Computed values

| compound | symmetry | system | method | remark | result |
|---|---|---|---|---|---|
| BaCdO7P2 | P-1, No. 2 | N replacing O (site 2 of 7), substituted fraction x = 1/28 | PBEsol | - | total magnetic moment per cell 1 Bohr magnetons; maximum site-projected spin moment 0.447 Bohr magnetons |
| GeIn2O6Zn | R3, No. 146 | Cd replacing In (site 1 of 2), substituted fraction x = 1/8 | r2SCAN+D3(BJ)-ATM | - | total magnetic moment per cell 1 Bohr magnetons; maximum site-projected spin moment 0.117 Bohr magnetons |
| FeO3Rb3 | C2/m, No. 12 | Cd replacing Fe, substituted fraction x = 1/4 | vdW-DF-cx | - | total magnetic moment per cell 4 Bohr magnetons; maximum site-projected spin moment 3.623 Bohr magnetons |
| CaC2N2S2 | P-1 | In substituting for Ca, 1 in 6 | r2SCAN+rVV10 | doubtful: the cell isn't fully relaxed | total magnetic moment per cell 1 Bohr magnetons; maximum site-projected spin moment 0.311 Bohr magnetons |
| BrINbSe2 | P-1, No. 2 | S replacing I, substituted fraction x = 1/6 | LDA | - | total magnetic moment per cell 1 Bohr magnetons; maximum site-projected spin moment 0.325 Bohr magnetons |
| Mn3Pt | Pm-3m, No. 221 | Li replacing Mn, substituted fraction x = 1/24 | r2SCAN | doubtful: the cells may be in different spin or electronic states, so their differences needn't come from the stated change | total magnetic moment per cell 81.27 Bohr magnetons |
| fergusonite GdNbO4 | - | N replacing O (3-fold site), substituted fraction x = 1/16 | GAM | doubtful: the run may have ended in a false, metastable or unconverged electronic or spin state | total magnetic moment per cell 29 Bohr magnetons |
| ordered Mg0.25Cd0.25Zn0.5O | I-4, No. 82 | N replacing O, substituted fraction x = 1/16 | SOGGA | - | total magnetic moment per cell 0.999 Bohr magnetons; maximum site-projected spin moment 0.410 Bohr magnetons |